Simulation summary

Ta3Rh5 (space group Cmmm), +2.4% biaxial strain in the (010) plane by revTPSS → electronic density of states near the Fermi level (within about 0.2 eV) 0.851 states/eV per atom
NiAlAsSe (space group R3m) by DFT (PBEsol) → electronic density of states near the Fermi level (within about 0.2 eV) 0.695 states/eV per atom, mean magnitude of the group velocity on the Fermi surface 4.158 10⁵ m/s
ZrCrGe (space group I4/mmm), on the lattice of ZrVGe by DFT (PBEsol) → electronic density of states near the Fermi level (within about 0.2 eV) 0.799 states/eV per atom, spin polarization near the Fermi level 9.31 %, largest local spin magnetic moment μ_spin 0.112 μB
intermetallic CaIr2In7 (space group I4/mmm) by rev-vdW-DF2 → electronic density of states near the Fermi level (within about 0.2 eV) 0.557 states/eV per atom
3R-Ta2CS2 (space group R-3m), (0001) biaxial strain, ε = +1% by HSE06+D3(BJ) → electronic density of states near the Fermi level (within about 0.2 eV) 0.238 states/eV per atom, strain energy 3.629 meV atom⁻¹, mean in-plane stress (negative in compression) 3.771 GPa
scandium cobalt aluminum germanide (Sc2CoAlGe) (space group C2/m) by r2SCAN+rVV10 → electronic density of states near the Fermi level (within about 0.2 eV) 0.615 states/eV per atom
CuZrP2 (space group P4/nmm), at 6 GPa by r2SCAN+D3(BJ)-ATM → electronic density of states near the Fermi level (within about 0.2 eV) 0.302 states/eV per atom
intermetallic CoPt2Ni5 (space group Cmmm) by DFT (PBEsol) → electronic density of states near the Fermi level (within about 0.2 eV) 1.395 states/eV per atom, spin polarization near the Fermi level -67.51 %, largest local spin magnetic moment μ_spin 1.760 μB
cesium gallium chloride (CsGaCl3) (space group Pm-3m), initial space group: Pm-3m by r2SCAN+D3(BJ) → electronic density of states near the Fermi level (within about 0.2 eV) 0.166 states/eV per atom
In2SnGeS4 (space group P2/m) by hybrid DFT (HSE06) → electronic density of states near the Fermi level (within about 0.2 eV) 0.332 states/eV per atom
CrWP8 (space group C2) by DFT (PBEsol) → electronic density of states near the Fermi level (within about 0.2 eV) 0.157 states/eV per atom
Lu4CO3 (space group Cmmm) by DFT (PBEsol) → electronic density of states near the Fermi level (within about 0.2 eV) 0.254 states/eV per atom
strontium oxide (SrO4) (space group P2/m) by r2SCAN+D3(BJ) (remark: doubtful: a missing or small moment may come from starting with too little spin, or none) → electronic density of states near the Fermi level (within about 0.2 eV) 1.134 states/eV per atom
TiOCl (space group Pmmn), uniaxially strained by -2.25% along [010], zero transverse strain by r2SCAN+D3(BJ) (remark: doubtful: the average over energy may be far from the value at the Fermi level itself, and can even change the other way) → electronic density of states near the Fermi level (within about 0.2 eV) 0.501 states/eV per atom
Sc6CSb (space group R-3) by hybrid DFT (HSE06) → electronic density of states near the Fermi level (within about 0.2 eV) 0.853 states/eV per atom
W2N (space group P42/mnm), on the lattice of Ti2N by DFT (PBEsol) → electronic density of states near the Fermi level (within about 0.2 eV) 0.568 states/eV per atom